Calculated properties

formula	space group	theory	average distance between Ga and its 6 nearest neighbours [angstrom]
gallium niobate	C2/m	DFT-r2SCAN	1.986
BiGaS3	P21/m	DFT-HSE06	2.473